First-principles data

Task: estimate the DFT (r2SCAN) result for Tl2Cu(CO3)2 (thallium copper carbonate) (space group P2_1/c).
Answer: B/G 1.73, speed of longitudinal sound waves 2.77 km s⁻¹, speed of sound (transverse waves) 1.58 km s⁻¹, Debye velocity 1.76 km s⁻¹, θ_D 215 K and amorphous limit of the lattice thermal conductivity 0.56 W/m·K

Task: estimate the r²SCAN+rVV10 result for C26H26Cd2N4O10 (space group P-1).
Answer: B/G 2.46, speed of longitudinal sound waves 3.65 km s⁻¹, speed of sound (transverse waves) 1.87 km s⁻¹, Debye velocity 2.10 km s⁻¹, θ_D 294 K and amorphous limit of the lattice thermal conductivity 0.91 W/m·K

Q: What does r²SCAN+rVV10 give for MgCaAsBr (space group R-3m)?
A: The B/G is 1.66, the speed of longitudinal sound waves is 3.95 km s⁻¹, the speed of sound (transverse waves) is 2.28 km s⁻¹, the Debye velocity is 2.54 km s⁻¹, the θ_D is 253 K and the amorphous limit of the lattice thermal conductivity is 0.53 W/m·K.

Task: estimate the DFT (r2SCAN) result for Ca3Ir4Al7 (space group C2/m) (remark: metallic, and in good metals electrons carry most of the heat).
Answer: B/G 2.36, speed of longitudinal sound waves 4.73 km s⁻¹, speed of sound (transverse waves) 2.46 km s⁻¹, Debye velocity 2.76 km s⁻¹, θ_D 312 K and amorphous limit of the lattice thermal conductivity 0.78 W/m·K

Task: estimate the DFT (r2SCAN) result for GaV6Si (space group Amm2) (remark: metallic, and in good metals electrons carry most of the heat).
Answer: B/G 1.88, speed of longitudinal sound waves 6.84 km s⁻¹, speed of sound (transverse waves) 3.81 km s⁻¹, Debye velocity 4.25 km s⁻¹, θ_D 535 K and amorphous limit of the lattice thermal conductivity 1.4 W/m·K

Task: estimate the r²SCAN+U result for beta-UNiO4.
Answer: B/G 1.89, speed of longitudinal sound waves 5.00 km s⁻¹, speed of sound (transverse waves) 2.78 km s⁻¹, Debye velocity 3.10 km s⁻¹, θ_D 402 K and amorphous limit of the lattice thermal conductivity 1.1 W/m·K

Task: estimate the r²SCAN+rVV10 result for RbAuBr3 (space group C2/m).
Answer: B/G 3.11, speed of longitudinal sound waves 2.21 km s⁻¹, speed of sound (transverse waves) 1.05 km s⁻¹, Debye velocity 1.18 km s⁻¹, θ_D 110 K and amorphous limit of the lattice thermal conductivity 0.24 W/m·K

Task: estimate the DFT (r2SCAN) result for ScZrCu (space group Fmmm) (remark: metallic, and in good metals electrons carry most of the heat).
Answer: B/G 2.37, speed of longitudinal sound waves 5.02 km s⁻¹, speed of sound (transverse waves) 2.61 km s⁻¹, Debye velocity 2.92 km s⁻¹, θ_D 325 K and amorphous limit of the lattice thermal conductivity 0.80 W/m·K